First-principles data

- H$_{2}$Pb$_{2}$SOI$_{2}$ (Cm): r2SCAN+rVV10 mean distance from O to its nearest neighbour 0.971 Å, mean distance from S to its nearest neighbour 1.348 Å